First-principles data

At the AM05 level, Fe13Mn3 (P4/mmm) shows a magnetic moment per atom of 1.86 Bohr magnetons per atom. At the DFT (PBE) level, LaYAl2O6 (I-42m) (at 4.5 GPa) shows a hole conductivity effective mass (directional harmonic mean) of 1.052 m_e. At the DFT (PBEsol) level, Ga$_4$PAs$_2$Sb (Pm) shows a shortest P–neighbor distance in the first coordination shell of 2.362 angstrom and a longest P bond length in the first coordination shell of 2.435 angstrom. According to DFT (PBEsol), Mn$_2$Ni$_4$ZnGe (C2/m) (uniaxial [001] strain of -2.4%) has a calculated bandgap energy of 0.00 eV.